compound, symmetry, case, expt., theory, remark, result
ZrTaO4, P21/c, "(001) surface, 10.5 Å film", -, DFT-r2SCAN, -, ionization potential 4.1 eV
Mn2NiO16PtS4, C2/m, -, -, HSEsol, -, total magnetic moment per atom 0.4 μB/atom
GaHf2O6Rb, P4/mmm, "neutral O vacancy (4-fold site), 30-atom cell, from the pure elements", -, MACE-MPA-0 (machine-learned potential), -, formation energy 2.2 eV
LiNbO3-type LiO3Re(11-20) slab, -, 10.1 Å film, -, r²SCAN+rVV10, -, computed energy gap 0.0 eV
FeN2, Pnnm, "(010) surface, 11.4 Å film", -, r²SCAN+rVV10, -, surface energy σ 1.8 J m⁻²
Co3Pd2Pt, -, "slab cut parallel to the (100) plane, about 11 Å thick (on the ordered crystal's own axes), with Ni for the outermost Pd", -, HISS, -, electron work function 3.9 eV
NZnZr2, Cmcm, -, -, r²SCAN+SOC, doubtful: it includes the strain energy of another functional's geometry, E_f -1.2 eV/atom
NbRhTaTi(110) slab, P4mm, 4.5 Å film, -, mBEEF, -, electron work function 4.3 eV
Fe2Ni3Pd2Pt3, P1, -, -, DFT-PBEsol, -, average volume per atom 13 A^3/atom
La2MgOY, P4/mmm, "neutral Y antisite on the La site, 30-atom cell", -, DFT-r2SCAN, -, mean density of states in a window of roughly ±0.4 eV centred on EF 0.800 states/eV per atom
WMoSe4, P-6m2, -, -, r²SCAN+rVV10, -, length of lattice vector a 3.305 Å; c lattice constant 13.12 Å
BaHfP2, C2/m, -, -, DFT-r2SCAN, -, Debye temperature from elastic constants 314.2 K
Nb8TaTi2(110) slab, C2/m, 8.6 Å film, -, BEEF-vdW, -, computed energy gap 0.0 eV
orthorhombic CuGeO3, -, "vanadium on the Ge site, 1 in 8", -, optB86b-vdW+U, not the ground state, total spin magnetic moment of the cell 9 Bohr magnetons; maximum local spin moment 1.009 Bohr magnetons
CaF6Si, R-3, -, -, DFT-HSE06, -, computed widest gap in the density of states around EF 10.16 eV; computed HOMO-LUMO energy gap ΔEHL 10.16 eV
Mg2IrInO6, R3, "neutral Ir interstitial, 40-atom cell", -, DFT (LDA), not the ground state, total spin magnetic moment of the cell 2.975 Bohr magnetons; maximum local spin moment 0.581 Bohr magnetons
Cd3Se2Te2Zn, C2, -, -, DFT-PBEsol, -, bulk modulus K 50 GPa
Sc2SbBi, Pbcm, "(010) surface, 3.6 Å film", -, v2-sregTM, -, ionization potential 5.1 eV
Sr2In3Bi2, C2/m, "(100) surface, 11.2 Å film", -, DFT-PBEsol, -, mean nearest-neighbor separation 3.200 Å; geometric slab thickness excluding atomic radii 9.243 Å; minimum interatomic distance 3.060 Å
PbAt2, C2/m, "Br substituting for At, 1 in 24", -, r²SCAN+rVV10, -, length of lattice vector a 7.956 Å; unit-cell edge length b 4.600 Å; c lattice constant 7.756 Å; average distance from the dopant site to its 3 nearest neighbors 3.073 Å; atomic volume change ΔΩ/Ω0 -0.691 %
CHf2N3Nb2(110) slab, P2/m, 8.0 Å film, -, DFT-r2SCAN, -, mean nearest-neighbor separation 2.159 Å; geometric slab thickness excluding atomic radii 6.811 Å; minimum interatomic distance 2.101 Å
2H-SiC, P63mc, "Ir substituting for Si, 2.78% Ir", "undoped SiC (2H, P63mc): band gap 3.2 eV", DFT-HSE06, "doubtful: the run may have ended in a false, metastable or unconverged electronic or spin state", computed widest gap in the density of states around EF 1.641 eV; computed HOMO-LUMO energy gap ΔEHL 0.000 eV; total spin magnetic moment of the cell 0.500 Bohr magnetons; maximum local spin moment 0.240 Bohr magnetons
CdAs2, P21/c, "(001) surface, 12.3 Å film", -, DFT-r2SCAN, -, ionization potential 5.1 eV
cubic SiV3, -, "Be on the Si site, 1 in 8", -, DFT-r2SCAN, -, mean density of states in a window of roughly ±0.4 eV centred on EF 1.218 states/eV per atom